Simulation summary

We ran optB86b-vdW on Al2Ru3Si (#65) (+4.5% equibiaxial strain in (100), other strain components zero) and found that its electronic density of states near the Fermi level (within about 0.2 eV) is 0.654 states/eV per atom.

We ran rSCAN on TaAu2 (Immm) and found that its electronic density of states near the Fermi level (within about 0.2 eV) is 0.371 states/eV per atom and its average vF is 5.030 10⁵ m/s.

When Ag7PrO12 (#204) (ε_[110] = +1.5%, uniaxial) is calculated with MS-PBEl (remark: 4f levels left out), the theoretical band gap Eg is 0.00 eV.

When CuPtBa2Sb2 (#187) (-3% (0001) biaxial strain) is calculated with r2SCAN, the cell volume per atom is 28.5 A^3/atom.

When W3Ti (#71) is calculated with revTPSS, the electronic density of states near the Fermi level (within about 0.2 eV) is 0.739 states/eV per atom and the average vF is 4.415 10⁵ m/s.

When AgRu3Y2 (#166) is calculated with PBEsol, the formation energy per atom is -0.18 eV per atom.

When MnB2GeO6 (#148) (ISPIN = 1) is calculated with PBEsol, the cell volume per atom is 8.3 A^3/atom.

When GaAgPdPt (#99) is calculated with r2SCAN, the a-axis lattice constant is 2.907 Å, the lattice parameter c is 7.239 Å, the calculated density is 13.01 g/cm^3 and the mean nearest-neighbour distance is 2.664 Å.

When CoRhTiGe (#160) is calculated with r2SCAN, the net magnetization is 0.00 μB/atom.

We ran N12 on Sb4Te3 (R-3m) (-3% uniaxial strain along [11-20]) and found that its theoretical band gap Eg is 0.00 eV.

When Ga2ZnCo9 (#123) (-3% (001) biaxial strain) is calculated with PBEsol, the cell volume per atom is 10.9 A^3/atom.

We ran EAM (force field) on Ag3Cu3Ti2 (#25) and found that its cell volume per atom is 15.7 A^3/atom.

Experimentally, AgSbS2 (phase not stated) has a band gap of 1.73 eV. We ran HSE06+D3 on AgSbS2 (Pnma) and found that its theoretical band gap Eg is 2.05 eV.

We ran PBEsol on MnLiS2 (#12) (P = 6 GPa) and found that its cell volume per atom is 13.3 A^3/atom.

When HgSnSe2 (#122) is calculated with B1WC, the theoretical lowest direct bandgap is 1.598 eV.

When Na2GaH5 (P4/mmm) is calculated with HSE06, the theoretical band gap Eg is 1.35 eV.

When BiAsSe2Te (#166) is calculated with r²SCAN+D3(BJ), the CBM effective mass is 0.13 m0.

We ran HSE06 on In2TiSe3 (P21/m) (on the lattice of In2HfSe3) and found that its theoretical band gap Eg is 0.37 eV.

We ran LDA on TlMoOCl4 (#5) (ε_[001] = +3%, uniaxial) and found that its maximum local spin moment is 0.334 μ_B.

We ran PET-OMat-S (machine-learned potential) on Sn2PbBi2 (I4/mmm) and found that its lowest zone-centre optic mode frequency (negative when imaginary) is -59.43 1/cm.

When Pb2ZnTi (#123) is calculated with LDA (VWN), the electronic density of states near the Fermi level (within about 0.2 eV) is 0.674 states/eV per atom.

We ran r2SCAN on ordered In0.75Al0.25Sn (#65) (remark: doubtful: the k-mesh, or the interpolation on it, may be too coarse) and found that its electronic density of states near the Fermi level (within about 0.2 eV) is 0.482 states/eV per atom.

When MnAg2F6 (#12) is calculated with PET-OMat-S (machine-learned potential), the cell volume per atom is 14.4 A^3/atom.

We ran r²SCAN+D3(BJ) on GaB3N4 (#44) (P = 8 GPa) and found that its cell volume per atom is 9.1 A^3/atom.